crystal; space group; theory; result
LiWO2; P-1; r2SCAN meta-GGA; "density 9.96 g/cm3; energy relative to competing phases 164 meV/atom; cohesive energy (E_coh) 5.76 eV atom⁻¹"
monoclinic Ag2 C16 Gd1 N12 Rh1; Pm, monoclinic; r²SCAN+rVV10; "density 2.82 g/cm3; energy relative to competing phases 553 meV/atom; cohesive energy (E_coh) 5.78 eV atom⁻¹"
monoclinic F4 K3 O2 Ti1 Tl1; Cm, monoclinic; r²SCAN+rVV10; "density 4.34 g/cm3; energy relative to competing phases 36 meV/atom; cohesive energy (E_coh) 4.61 eV atom⁻¹"
CuMg7Hg23BS32; Cm; HSEsol; "density 6.45 g/cm3; energy relative to competing phases 35 meV/atom"
orthorhombic Ge2 Rh1 Zr1; Pbam, orthorhombic; r2SCAN meta-GGA; "density 8.56 g/cm3; energy relative to competing phases 8 meV/atom; cohesive energy (E_coh) 5.47 eV atom⁻¹; Fermi-level density of states 0.59 per eV per atom"
tetragonal Al2 Bi2 K1 Ru6 Ti6; P-4m2, tetragonal; r2SCAN meta-GGA; "density 7.47 g/cm3; energy relative to competing phases 71 meV/atom; cohesive energy (E_coh) 5.28 eV atom⁻¹; Fermi-level density of states 0.36 per eV per atom"
La5Zn3P3O5Br2; R-3m; r²SCAN+rVV10; "density 5.58 g/cm3; energy relative to competing phases 47 meV/atom; cohesive energy (E_coh) 5.47 eV atom⁻¹"
trigonal La6 O36 Sb6 Si1 Tc1 Ti4; P3, trigonal; r2SCAN meta-GGA; "density 5.60 g/cm3; energy relative to competing phases 11 meV/atom; cohesive energy (E_coh) 5.89 eV atom⁻¹"
tetragonal C5 Ta4 Ti1; I4/m, tetragonal; r2SCAN meta-GGA; "density 12.64 g/cm3; energy relative to competing phases -2 meV/atom; cohesive energy (E_coh) 8.25 eV atom⁻¹; Fermi-level density of states 0.30 per eV per atom"
CaHfO3; R-3; r2SCAN meta-GGA; "density 6.56 g/cm3; energy relative to competing phases 31 meV/atom; cohesive energy (E_coh) 7.02 eV atom⁻¹"
tetragonal Cd1 Fe1 Mg30 O32; P4/mmm, tetragonal; r²SCAN+U; "density 3.86 g/cm3; energy relative to competing phases 18 meV/atom"
hexagonal InGaO3; P63/mmc, hexagonal; DFT (PBEsol); "density 6.69 g/cm3; energy relative to competing phases -2 meV/atom"
rhombohedral Lu3 O12 Tl3 W1; R3, rhombohedral; r2SCAN meta-GGA; "density 9.93 g/cm3; energy relative to competing phases 14 meV/atom; cohesive energy (E_coh) 5.55 eV atom⁻¹"
Pd8Zn2Se; P4/mmm; r2SCAN meta-GGA; "density 10.50 g/cm3; energy relative to competing phases 24 meV/atom; cohesive energy (E_coh) 3.80 eV atom⁻¹; Fermi-level density of states 0.61 per eV per atom"
tetragonal Sb5 Si1 Ti10; I422, tetragonal; r2SCAN meta-GGA; "density 6.45 g/cm3; energy relative to competing phases 22 meV/atom; cohesive energy (E_coh) 4.62 eV atom⁻¹; Fermi-level density of states 0.92 per eV per atom"
hexagonal N2 Ti1 W1; P63/mmc, hexagonal; r2SCAN meta-GGA; "density 11.02 g/cm3; energy relative to competing phases 243 meV/atom; cohesive energy (E_coh) 6.52 eV atom⁻¹; Fermi-level density of states 0.51 per eV per atom"